Calculated properties

We ran HSE12 on the (11-20) surface plane of rhombohedral Tl2MnSnCl6 (thallium manganese tin chloride) [#148] (3.7-Å-thick slab) (remark: not the ground state) and found that its theoretical band gap is 2.77 eV.
When orthorhombic V-Ru compound V5Ru [#65] is calculated with AM05, the theoretical band gap is 0.00 eV.
We ran DFT-PBEsol on monoclinic SnSiO4 [#9] and found that its theoretical band gap is 2.99 eV.
When orthorhombic CsCaHClF [#47] is calculated with hybrid DFT (HSE06), the theoretical band gap is 4.64 eV.
When the (110) surface plane of tetragonal Co-Pt compound Co3Pt5 [#123] (7.6-Å-thick slab) is calculated with BEEF-vdW, the theoretical band gap is 0.00 eV.
We ran HSE12 on the (11-20) surface plane of trigonal BeCdZnTe3 (beryllium cadmium zinc telluride) [#156] (6.4-Å-thick slab) and found that its theoretical band gap is 2.57 eV.
When the (001) surface plane of monoclinic FrCdI3 (francium cadmium iodide) [#12] (12.2-Å-thick slab) is calculated with hybrid DFT (HSE06), the theoretical band gap is 4.12 eV.
We ran B3LYP on Bi3Sb3Se4S2Te3 [P1] and found that its theoretical band gap is 1.57 eV.
We ran HSE03 on a (110) film of Ba2ZnIn (about 14 Å thick, with Sr for the outermost Ba) and found that its theoretical band gap is 0.00 eV.
We ran optB86b-vdW on the (110) surface plane of tetragonal Y-Ti-Co compound YTi2Co3 [#123] (10.5-Å-thick slab) and found that its theoretical band gap is 0.00 eV.
When Mn2Ni10Al3Ga [Amm2] is calculated with DFT (r2SCAN), the theoretical band gap is 0.00 eV.
We ran DFT (r2SCAN) on the (110) surface of Mg3Pb4Se7 [C2/m] (8.0 Å film) and found that its theoretical band gap is 2.19 eV.
When the (010) surface plane of orthorhombic Sc3As2S [#71] (10.7-Å-thick slab) is calculated with hybrid DFT (HSE06), the theoretical band gap is 0.00 eV.
We ran BLYP on tetragonal CaRhSb2 (calcium rhodium antimonide) [#129] and found that its theoretical band gap is 0.00 eV.
When a (001) film of SrNi2In2 (about 10 Å thick (on the ordered crystal's own axes), with Tl for the outermost In) is calculated with BLYP, the theoretical band gap is 0.00 eV.
We ran BLYP on the (110) surface plane of tetragonal Mg-Y-Pt compound MgYPt2 [#123] (9.8-Å-thick slab) and found that its theoretical band gap is 0.00 eV.
When monoclinic InAlSe2 (indium aluminum selenide) [#15] is calculated with HISS, the theoretical band gap is 0.97 eV.
We ran hybrid DFT (HSE06) on monoclinic Sc-Pd-Au compound Sc2Pd3Au4 [#12] and found that its theoretical band gap is 0.00 eV.
When zinc-blende ZnPo is calculated with mBEEF, the theoretical band gap is 0.00 eV.
When a (110) film of Cu8Sb (about 11 Å thick, with Ag for the outermost Cu) is calculated with HISS, the theoretical band gap is 0.00 eV.
We ran rVV10 on triclinic FeTaNbS6 (iron tantalum niobium sulfide) [#1] and found that its theoretical band gap is 1.16 eV.
When the (110) surface plane of cubic Sc-Hf-Zn compound ScHfZn2 [#225] (9.3-Å-thick slab) is calculated with hybrid DFT (HSE06), the theoretical band gap is 0.00 eV.
When orthorhombic KRbAsOF5 [#44] is calculated with DSH, the theoretical band gap is 9.22 eV.
We ran rVV10 on monoclinic Nb3Te5Se [#8] and found that its theoretical band gap is 0.00 eV.